Simulation summary

LDA gives P2Se (space group P21/m) (remark: without LO-TO splitting) a highest zone-center phonon of 450 cm-1.
r²SCAN predicts that AlB2N3 (space group Imm2) (at 8 GPa) (remark: without LO-TO splitting) has a highest zone-center phonon of 981 cm-1.
r²SCAN gives Ga₂AlAsSb₂ (space group I-4m2) (-3% [110] uniaxial strain, lateral dimensions fixed) (remark: without LO-TO splitting) a highest zone-center phonon of 289 cm-1.
GGA-PBEsol predicts that Y2AuO2 (space group I4/mmm) (remark: without LO-TO splitting) has a highest zone-center phonon of 537 cm-1.